compound  case  functional  remark  result
amorphous InGaZnO4 of low density (4.75 g/cm³)  metal atom (of those within 4 Å) whose 1s level changes most at interstitial H (charge +1)  LAK on r²SCAN geometries  such values missed their lab check, which had only other elements; a learned potential made the glass; some sites include a lasting rearrangement of the glass  mean absolute ¹¹⁵In NQCC (C_Q) for 11 sites occupied by In 271 MHz; ¹¹⁵In C_Q magnitude (min. of 11 In sites) 173 MHz; ¹¹⁵In C_Q magnitude (max. of 11 In sites) 360 MHz; site-to-site variation in the absolute ¹¹⁵In quadrupole coupling constant C_Q (1σ, 11 indium sites) 59 MHz; mean magnitude of the ¹¹⁵In quadrupolar coupling constant C_Q over the 7 sites coordinated by 5 O 281 MHz; mean magnitude of the ¹¹⁵In quadrupolar coupling constant C_Q over the 3 sites coordinated by 6 O 235 MHz
amorphous mixed oxide of indium, gallium and zinc in the atomic proportions 4:1:1  metal with a share of the trapped electrons at an O vacancy holding one H (charge -1; with two electrons trapped on metals)  HSE06 on r²SCAN geometries  such values missed their lab check, which had only other elements; a learned potential made the glass; most sites may ionize in a larger cell; some sites aren't minima in HSE06; some sites include a lasting rearrangement of the glass; most sites are probably less stable than at charge +1  mean magnitude of the ¹¹⁵In quadrupolar coupling constant C_Q over the 3 sites coordinated by 5 O 204 MHz